Formula & Symmetry & System & Functional & Remark & Result \\
\hline
HgZn$_{4}$S$_{3}$Te$_{2}$ & Cm, No. 8 & (010)-oriented surface, 6.1 Å film & HSE06 hybrid DFT & - & surface energy 0.29 J/m2 \\
ScInSe2 & R-3m & (11-20) surface, 5.8 Å film & r2SCAN meta-GGA & - & ionization energy 4.39 eV \\
CaZn2GaAl & Imm2 & (100) surface, 10.2 Å film & DFT (PBEsol) & - & surface energy 1.15 J/m2 \\
CrMnSb$_{2}$O$_{8}$ & Cmmm, No. 65 & point defect Mn$_{Sb}^{0}$, 24-atom cell & M11 & not the ground state; doubtful & calculated widest gap near the Fermi level 0.409 eV; calculated gap between filled and empty levels 0.000 eV \\
Mg$_{4}$GaSn & P4/mmm, No. 123 & - & r2SCAN meta-GGA & - & lattice constant a 4.642 Å; lattice constant c 6.671 Å; density 3.301 g/cm³; mean distance to the nearest neighbour 2.823 Å; mean distance from Sn to its 8 nearest neighbours 2.912 Å \\
Fe$_{3}$Al$_{2}$Si$_{3}$ & P-1, No. 2 & point defect S$_{Si}$ (11-fold site), 1 in 12 & r2SCAN+rVV10 & - & net spin moment of the cell 2 μB; largest spin moment on one atom 0.773 μB \\
Hf$_{2}$MnB$_{2}$ & P4/mbm, No. 127 & (101)-oriented surface, 8.7 Å film & HSE06 hybrid DFT & - & net magnetic moment 0.32 μB/atom \\
Mn$_{2}$FeNiGe$_{2}$ & Amm2, No. 38 & - & DFT (PBEsol) & - & net magnetic moment 0.93 μB/atom \\